DFT results

We ran DFT (r2SCAN) on the (11-20) surface plane of LaNiGe (space group P63/mmc, hexagonal) (4.1 Å film) and found that its average nearest-neighbor distance ⟨dNN⟩ is 2.483 Å, its geometric slab thickness excluding atomic radii is 2.448 Å and its shortest interatomic distance d_min is 2.292 Å.
We ran DFT (PBEsol) on a film with its surfaces parallel to the (110) planes of CaSnO3 (about 12 Å thick (on the ordered crystal's own axes), with Pb for the outermost Ca) and found that its average nearest-neighbor distance ⟨dNN⟩ is 2.084 Å, its vertical height h between the lowest and highest atoms is 11.11 Å and its substituent–host NN distance in the slab is 2.307 Å.